## MnNi3 (space group P63/mmc), (0001) surface, 4.0 Å film
HSE results
remark: doubtful: it includes the strain energy of another functional's geometry
surface energy: 1.6 J/m^2

## RbKN4 (space group C2/m), (010) surface, 6.7 Å film
r²SCAN+SOC results
remark: doubtful: it includes the strain energy of another functional's geometry
surface energy: 0.3 J/m^2

## MnCu2Al Heusler alloy(110), 8.3 Å film
HSE results
remark: doubtful: it includes the strain energy of another functional's geometry
surface energy: 1.3 J/m^2

## tetragonal Sc2Zn(100) (space group I4/mmm), 4.9 Å film
LDA results
remark: doubtful: it includes the strain energy of another functional's geometry
surface energy: 1.7 J/m^2

## Cu2ZnSiS3Se (space group Cm), (010) surface, 3.7 Å film
r²SCAN+D3(BJ) results
remark: doubtful: it includes the strain energy of another functional's geometry
surface energy: 0.7 J/m^2

## monoclinic NaMoO3F(010) (space group P2_1/m), 3.7 Å film
MS2 results
remark: doubtful: it includes the strain energy of another functional's geometry
surface energy: 0.3 J/m^2

## monoclinic InGaS2(001) (space group C2/c), 11.9 Å film
GGA-PBEsol results
surface energy: 0.5 J/m^2

## cubic BaCuAs(001) (space group P2_13), 9.9 Å film
r²SCAN+SOC results
remark: doubtful: it includes the strain energy of another functional's geometry
surface energy: 0.6 J/m^2

## VSn2 (space group I4/mcm), (101) surface, 8.3 Å film
r²SCAN results
surface energy: 0.9 J/m^2

## orthorhombic CrCo(001) (space group Pmma), 4.3 Å film
MEAM (force field) results
surface energy: 1.9 J/m^2

## tetragonal Ir4Cu(101) (space group I4/m), 6.4 Å film
GGA-PBEsol results
surface energy: 3.2 J/m^2

## hexagonal TbPt2In(10-10) (space group P6_3/mmc), 3.9 Å film
GGA-PBEsol results
surface energy: 1.7 J/m^2